First-principles data

CaAsH (P21/m); PBEsol+D3; formation enthalpy -0.83 eV per atom
Zr3GeO8 (I-42m); DFT-PBEsol; lowest zone-center optical phonon frequency (negative if imaginary) 135.3 cm-1; average lattice thermal conductivity at room temperature 4.279 W/mK; κL,c(300 K) 3.943 W/mK; average lattice thermal conductivity of the isotopically pure crystal at room temperature 4.304 W/mK